Calculated properties

r2SCAN meta-GGA run on tetragonal AgLiIn₂Se₄ (I4̄) finished: mean electron mass = 0.16 m_e
HLE17 run on monoclinic Zn₄Se₂STe (Pm) finished: mean electron mass = 0.19 m_e
r2SCAN meta-GGA run on orthorhombic MgCd₂ZnS₄ (Pmm2) finished: mean electron mass = 0.20 m_e
r2SCAN-L run on orthorhombic Cu₂GeS₂Te (Imm2) (remark: doubtful: the gap is so narrow that the bands may be inverted) finished: mean electron mass = 0.27 m_e
HSEsol run on K3TaSe3S (Cm) (remark: doubtful) finished: mean electron mass = 2.11 m_e
TASK run on tetragonal KLi₂BP₂ (I4/mmm) (remark: doubtful) finished: mean electron mass = 0.55 m_e
DFT (PBEsol) run on triclinic Ta₃VO₁₀ (P1) (remark: doubtful) finished: mean electron mass = 3.83 m_e
DFT (PBEsol) run on tetragonal Ca₂MgF₆ (I4/mmm) finished: mean electron mass = 0.58 m_e
GLLB-SC run on rhombohedral MgCN₂ (R3̄m), P = 8 GPa (remark: doubtful: the differences between the cells may be largely numerical noise or rounding) finished: mean electron mass = 1.07 m_e
r2SCAN meta-GGA run on monoclinic Be₂Zn₂Te₃Se (Pm) finished: mean electron mass = 0.36 m_e
DFT (PBEsol) run on tetragonal BeInAlS₄ (I4̄) finished: mean electron mass = 0.26 m_e
DFT (PBEsol) run on Ba3Sc2WO9 (P-3m1) finished: mean electron mass = 0.72 m_e